Computed values

compound; space group; functional; result
PtSnSe4; P-3m1; HSE06+D3; volume 21.9 Å³/atom
Al2BeN4Si; No. 82; HSE; net moment 0.00 μB/atom
AsSiW2; No. 187; r²SCAN; volume 15.5 Å³/atom
AcAuO2; R-3m; r²SCANh, of the electrons alone, at long wavelengths; "birefringence 0.009; refractive index 2.037"
Mg2O6SbTl; No. 2; AMSET (on r²SCAN's bands); "mobility of electrons in the photodiode 108.9 cm²/(V s); mobility of holes in the photodiode 2.4 cm²/(V s)"
C5MoTi3V; No. 160; r²SCAN; bulk modulus 293 GPa
CaO6Pd3; No. 65; r²SCAN; bulk modulus 187 GPa
BeTe; No. 216; HSE; volume 22.4 Å³/atom
Ge3Nb12Sb; No. 202; r²SCAN; "density 8.67 g/cm³; energy above competing phases 40 meV/atom; cohesive energy 6.05 eV/atom; states at Fermi level 1.18 per eV per atom"
Cu2O4Se; No. 14; r²SCAN+U; "density 5.08 g/cm³; energy above competing phases -3 meV/atom"
AlBSc3(210) slab; No. 221; r²SCAN; surface energy 1.53 J/m2
BeBi2O4(111) slab; No. 70; r²SCAN; ionization energy 4.34 eV